Computed values

Q: What does r2SCAN+rVV10 give for the band of the antisymmetric W-F stretch of F bonded to W (one mode per cell) at the reacting site before the step WF4* → WF3* + F* (earlier: WF6 dissociates at its bond to F, then the fragment gives F to the face) on clean (0001) surface of ruthenium (1.0 nm² cell)?
A: The ⟨d⟩ of the stretching bonds is 1.847 angstrom and the Cartesian force constant of the bonded pair projected onto the bond axis is 27.5 eV/Å².

Task: estimate the r2SCAN ΔSCF on r2SCAN+rVV10 geometries result for a Si atom (in C8H21N2Si; bonded to H and 2 N, and to Si of the surface) of reacted SiH2(NHtBu)2 (split into C8H21N2Si (on Si) and H (on Si)) on bare Si(100), with buckled dimers (p(2×2)) (coverage 0.42 per nm²) (remark: not checked against measurements; other products may be lower).
Answer: core-level Si 2p3/2 binding-energy shift (relative to Si bonded to 2 H and 2 N in gaseous SiH2(NHtBu)2) -0.06 eV, initial-state part of the Si 2p3/2 shift (relative to Si bonded to 2 H and 2 N in gaseous SiH2(NHtBu)2) 2.15 eV and final-state (screening) part of the Si 2p3/2 shift (relative to Si bonded to 2 H and 2 N in gaseous SiH2(NHtBu)2) -2.21 eV

Task: estimate the r²SCAN result for an O atom (of a hydroxyl; neighbours In at 2.06 Å (which has 6 O), In at 2.42 Å (5 O); H at 0.983 Å; 0.98 Å from the defect) at interstitial H (charge +1; as a hydroxyl; nearest metals Ga at 2.4 Å, In at 2.6 Å, Zn at 2.9 Å, In at 3.1 Å and In at 3.2 Å) in In-Ga-Zn oxide (amorphous, 5:1:6 metal atomic ratio) (remark: such values missed their lab check; a learned potential made the glass; the sign means little, as η is near 1).
Answer: ¹⁷O quadrupole coupling C_Q (eQV_zz/h) 5.48 MHz and quadrupolar asymmetry parameter ηQ 0.94

Task: estimate the r2SCAN with half a core hole result for an O atom (neighbours Ga at 1.84 Å (which has 4 O), Ga at 1.88 Å (5 O), Ga at 1.93 Å (5 O)) in amorphous Ga-Zn-O with Ga:Zn = 5:1 (defect-free, quenched sample 8, 1 eV broadening, energy scale calibrated to ZnO's measured peak) (remark: not checked against measurements; a learned potential made the glass).
Answer: cross section at the 1st of 2 maxima in the O K-edge NEXAFS spectrum 1.05 Mb and oxygen K-edge photoabsorption cross section at peak 2 of 2 1.04 Mb

Q: What does LAK on r2SCAN geometries give for AlAs (F-43m) with Ge on 6.25% of the As sites (1.4×10²¹ cm⁻³) (periodic array of neutral dopants, at the undoped r2SCAN lattice, no spin-orbit coupling) (remark: not checked against measurements)?
A: The impurity potential seen by holes 0.18 eV from EV at a crystal momentum transfer of 0.78 Å⁻¹ (rms matrix element × V_cell) is 140 eV Å³.

Task: estimate the harmonic transition-state theory on RPBE//rev-vdW-DF2 result for the reaction Cu(acac)2* + H* → Cu(acac)* + Hacac* on Al/Cu-terminated θ-CuAl2(101) (Hacac: acetylacetone (enol), acac: acetylacetonate) (remark: the path may rise further; the barrier may be far too high, as the path may not begin at the reactant's lowest pose; only an estimate, as no saddle converged).
Answer: log10 of the forward rate constant in s⁻¹ at 200 °C, per site at unit coverages -2.4, log10 of the forward rate constant in s⁻¹ at 300 °C, per site at unit coverages 0.3, log10 of the forward rate constant in s⁻¹ at 400 °C, per site at unit coverages 2.2 and log10 of the backward rate constant in site⁻¹ s⁻¹ at 300 °C and unit coverages 6.9

Q: What does transition-state theory on r2SCAN+rVV10 give for the etch step (*CH2)Si(CH3)3 + HF(g) → *CH3 + SiF(CH3)3(g) (HF breaking the last Si-C back bond) on α-cristobalite SiO₂(101) at a single-silanol coverage of 4.9 groups/nm² (1.63 nm² cell) (remark: this method missed its lab check on barriers)?
A: The log10 reaction rate (s⁻¹ per free site, from gas, 1 Torr, 25 °C) is -10.3, the log10 reaction rate (s⁻¹ per free site, from gas, 1 Torr, 250 °C) is -5.0, the log10 reaction rate (s⁻¹ per free site, from gas, 1 Torr, 600 °C) is -2.2, the log10 of the forward rate constant (s⁻¹) at 25 °C, starting from the adsorbed reactant is -10.1, the log10 of the forward rate constant (s⁻¹) at 250 °C, starting from the adsorbed reactant is -0.4 and the log10 of the forward rate constant (s⁻¹) at 600 °C, starting from the adsorbed reactant is 4.8.

Q: What does HSE06 + one-dimensional multiphonon theory give for the V(O)–N(O) complex in monoclinic HfO₂ (on the O site with 3 Hf neighbours at a mean 2.08 Å and the O site with 3 Hf neighbours at a mean 2.08 Å, net spin 0 μB at charge +3 and 1 μB at charge +2, in a metastable form at charge +2) (remark: one charge is never the lowest (negative U); from an extrapolated curve; other routes probably dominate; depends on where the coupling is taken; such values missed their lab check badly, and real capture can be far faster)?
A: The direct nonradiative multiphonon electron capture cross section at room temperature, initial charge state +3 is 8e-16 cm², the direct nonradiative multiphonon electron capture cross section at T = 150 K, initial charge state +3 is 5.3e-16 cm², the direct nonradiative multiphonon electron capture cross section at T = 450 K, initial charge state +3 is 1.2e-15 cm², the electron capture coefficient Cn at room temperature by direct multiphonon capture, initial charge state +3 is 7.5e-09 cm³/s and the apparent activation energy for thermally activated electron capture, from σn(T) near 300 K, capture at charge +3 is 0.03 eV.